PBE gives Mg3CdZn2O6 (space group P3m1, trigonal) (+1% uniaxial deformation along [11-20], cell otherwise fixed) a hole effective mass mh* harmonically averaged over directions of 0.828 m_0, an E_strain of 0.556 meV atom⁻¹ and a uniaxial tensile stress (negative in compression) of 1.651 GPa. r²SCAN+D3(BJ) predicts that BaSr2Ge3O9 (space group P4/mmm, tetragonal) ((110)-plane biaxial strain: +3%) has a calculated VBM–CBM gap of 0.00 eV. SevenNet-l3i5 (machine-learned potential) gives LaMnZn2 (space group P4/mmm) (-1.5% biaxial strain in the (001) plane) an E_strain of 1.320 meV atom⁻¹ and an average in-plane stress (tensile positive) of -0.744 GPa. PBE predicts that MnNiAs (space group Pmm2, orthorhombic) has a net magnetic moment μ of 0.72 μ_B/atom. PBEsol gives AuBiTe2O8 (space group P2, monoclinic) (remark: doubtful: the cell's symmetry or starting geometry may have kept it from a lower structure) a lattice parameter along the a axis of 5.206 Å, a unit-cell parameter b of 6.600 Å, a length of lattice vector c of 5.377 Å, a density of 7.239 g/cc, a ⟨dNN⟩ of 1.965 Å and an angle between the a and c axes of the conventional cell of 101.5 degrees. vdW-DF-cx gives SrCdSnH2 (space group P3m1) a GH of 28.23 GPa, a Young's modulus (Voigt–Reuss–Hill average) of 69.93 GPa, an elastic modulus C11 of 99.31 GPa, an elastic modulus C12 of 40.39 GPa, an elastic modulus C13 of 25.17 GPa and an elastic modulus C33 of 50.61 GPa. PBE gives B2 YRh a GH of 34.06 GPa, a Young's modulus (Voigt–Reuss–Hill average) of 92.45 GPa, an elastic modulus C11 of 149.2 GPa, an elastic modulus C12 of 87.11 GPa, an elastic modulus C44 of 36.24 GPa and a Poisson's ratio (Hill) of 0.357. MS2 predicts that NaInCl4 (space group R-3m, rhombohedral) (remark: doubtful: it includes the strain energy of another functional's geometry) has a ΔHf of -1.29 eV/atom. HSE06@PBE predicts that In2Ga5AlP8 (space group P3m1, trigonal) (+3% strain applied along the [1-100] axis) has a calculated lowest direct band-gap energy E_dir of 1.191 eV. vdW-DF-cx gives WMoS2Te2 (space group Pm, monoclinic) a DOS within ~0.4 eV of EF of 0.324 states/eV per atom. PET-OMat-S (machine-learned potential) predicts that HfMoN2 (space group P4/mmm, tetragonal) has a ΔHf of -0.98 eV/atom. LAK gives PbCuO2 (space group P4/nmm, tetragonal) (remark: doubtful: it includes the strain energy of another functional's geometry) a ΔHf of -1.05 eV/atom.